Task: estimate the r2SCAN+rVV10 result for a top Ca atom (originally bonded to 7 F) carrying 2 CH3 (the surface has 2 F fewer) on CaF2(111) surface (1.52 nm² surface cell).
Answer: Bader charge of the Ca atom 1.66 e, total ligand charge from Bader analysis -1.56 e, Δz(Ca), outward positive 0.01 Å, shortest Ca–surface bond length 2.33 Å and number of bonds still linking the Ca atom to the surface 5

Task: estimate the r2SCAN meta-GGA result for Ca substituting for Si in alpha-Si3N4 (P31c, No. 159) (Wyckoff 6c, CN = 4 (N), d_avg = 1.74 Å) (remark: this charge state isn't settled).
Answer: Bader charge of the Ca atom in charge state +4 1.59 e, Bader charge of the Ca atom in charge state +2 1.54 e and Bader charge of the Ca atom in charge state -2 1.50 e